Formula, Space group, System, Method, Remark, Result, experiment
Cr1 N4 Ti2 Zr1(11-20) surface, R3m, thickness t = 6.1 Å, r²SCAN, -, electronic density of states near the Fermi level (within about 0.2 eV) 0.308 states/eV per atom; spin polarization near the Fermi level -2.54 %; highest spin magnetic moment among all atomic sites 3.150 μ_B, -
Mg1 Ru6 V5, Immm, -, r²SCAN, -, E_f -0.32 eV atom⁻¹, -
Au1 Mg2 Pt5, Pbam, -, PBEsol, -, electronic density of states near the Fermi level (within about 0.4 eV) 0.739 states/eV per atom, -
Al2 Cu1 Rh3, P4/mmm, "Va_Cu^{0}, 24 atoms per supercell, pure elements as reference", PBEsol, -, formation enthalpy 1.62 eV, -
Bi2 Na1 O6 Sc1, R3, "Te_Bi (site 1 of 2), doped with 25% tellurium", WC, doubtful, net μ_spin per cell 0.972 μ_B; highest spin magnetic moment among all atomic sites 0.159 μ_B, -
Dy1 Rh2 Si2, I4/mmm, -, PBEsol, -, electronic density of states near the Fermi level (within about 0.4 eV) 1.229 states/eV per atom; spin polarization near the Fermi level -65.94 %; highest spin magnetic moment among all atomic sites 4.648 μ_B, "ordered moment = 9.9 μB (for Dy, neutron diffraction)"
Cd3 Se2 Te1, C2, -, MACE-MPA-0 (machine-learned potential), -, mixing energy relative to CdTe and CdSe in the P3121 structure 13.86 meV/atom, -
Be2 N2 Sr1(100) surface, I4/mcm, thickness t = 8.4 Å, r²SCAN, -, EA 2.62 eV, -